Computed values

perovskite-type BaTiO3/BaZrO3 superlattice with (110) interfaces, 3 and 1 cation planes in turn, stress-free, space group Pmm2, pseudocubic axes a ≤ b; PBEsol on r2SCAN+rVV10 geometries (remark: this method missed its lab check); high-frequency dielectric constant along a: 5.87; ion-clamped dielectric constant along b: 5.87; c-axis electronic dielectric constant: 5.24
(La, Na) co-doped CaTiO3 perovskite (1 La and 1 Na on Ca sites per 8 f.u.), lowest-energy configuration found, zero stress, space group Pm, pseudocubic axes with a ≤ b ≤ c; PBEsol on r2SCAN+rVV10 geometries (remark: this method missed its lab check); high-frequency dielectric constant along a: 6.27; ion-clamped dielectric constant along b: 6.14; c-axis electronic dielectric constant: 6.16
perovskite-type BaTiO3/CaTiO3 superlattice with (111) interfaces, 3/1 periodicity in cation planes, stress-free cell, space group P1, pseudocubic frame with a ≤ b ≤ c; DFT-PBEsol (remark: the same calculation in PBEsol on the r2SCAN+rVV10 structure missed its lab check); high-frequency dielectric constant along a: 6.18; ion-clamped dielectric constant along b: 6.14; c-axis electronic dielectric constant: 5.49